a mean-field microkinetic model on optB88-vdW//rev-vdW-DF2 (worse than guessing on published processes) run on thermal ALD of Ir on Ir(211) from Ir(CH2CHCHCH2)Cp, then H2O, doses: 10 Pa for 2 s then 100 Pa for 10 s, with 5 s purges (remark: this model missed its lab check; every site acts as a step edge in the model; the precursor already loosens a ligand as it lands; the model has no sink for the precursor's carbon, so any that stays limits growth; no sign that the precursor is stable) finished: upper temperature limit of the ALD window (scanned from 50 to 400 °C) = 400 °C
a mean-field microkinetic model on optB88-vdW//rev-vdW-DF2 (worse than guessing on published processes) run on RuOF4/HCOOH thermal ALD process for Ru on Ru(0001), doses: 10 Pa for 2 s then 100 Pa for 10 s, with 5 s purges (remark: this model missed its lab check; the window has gaps) finished: upper temperature limit of the ALD window (scanned from 50 to 400 °C) = 400 °C